[r2SCAN+rVV10] Pt3NiCu4 (Amm2), neutral Pt-on-Cu antisite (next to 7 Cu and 5 Pt), 32-atom cell: density of states within about 0.4 eV of the Fermi level = 0.768 states/eV per atom, spin polarisation near the Fermi level = -29.18 %, net spin moment of the cell = 3.826 μB, largest spin moment on one atom = 0.758 μB
[PBEsol] Nb2MoCu (P4/mmm), neutral Mo-on-Nb antisite, 32-atom cell: density of states within about 0.4 eV of the Fermi level = 0.743 states/eV per atom
[r²SCAN] Ca2AgIn8 (P4/mmm), neutral In interstitial, 44-atom cell: density of states within about 0.4 eV of the Fermi level = 0.384 states/eV per atom
[r2SCAN+SOC] Pt5AlSn (P4/mmm), neutral point defect Pt_i, 28-atom supercell: density of states within about 0.4 eV of the Fermi level = 0.426 states/eV per atom